r²SCAN predicts that intermetallic MgZrPt4Zn2 (space group P4/mmm) has a reflectivity (450 nm) of 49 %, a reflectivity (550 nm) of 50 %, a reflectivity (633 nm) of 54 % and a reflectivity (650 nm) of 55 %.
r²SCAN gives intermetallic Zr3CoGa5 (space group P-62m) a reflectivity (450 nm) of 48 %, a reflectivity (550 nm) of 53 %, a reflectivity (633 nm) of 57 % and a reflectivity (650 nm) of 57 %.
r²SCAN predicts that NiRhPtSn (space group F-43m) has a reflectivity (450 nm) of 46 %, a reflectivity (550 nm) of 50 %, a reflectivity (633 nm) of 46 % and a reflectivity (650 nm) of 44 %.
r²SCAN predicts that intermetallic Zr3Zn4Sn2 (space group C2/m) has a reflectivity (450 nm) of 46 %, a reflectivity (550 nm) of 48 %, a reflectivity (633 nm) of 49 % and a reflectivity (650 nm) of 50 %.
r²SCAN gives intermetallic Ca5MgCu2 (space group Immm) a reflectivity (450 nm) of 67 %, a reflectivity (550 nm) of 73 %, a reflectivity (633 nm) of 74 % and a reflectivity (650 nm) of 75 %.
r²SCAN predicts that palladium phosphide (Pd6P) (space group P2_1/c) has a reflectivity (450 nm) of 54 %, a reflectivity (550 nm) of 56 %, a reflectivity (633 nm) of 60 % and a reflectivity (650 nm) of 61 %.
r²SCAN predicts that intermetallic Ba2Ag2Al3 (space group C2/m) has a reflectivity (450 nm) of 38 %, a reflectivity (550 nm) of 50 %, a reflectivity (633 nm) of 57 % and a reflectivity (650 nm) of 58 %.
r²SCAN gives HfRu4Sn3 (space group I4/mmm) a reflectivity (450 nm) of 46 %, a reflectivity (550 nm) of 48 %, a reflectivity (633 nm) of 48 % and a reflectivity (650 nm) of 48 %.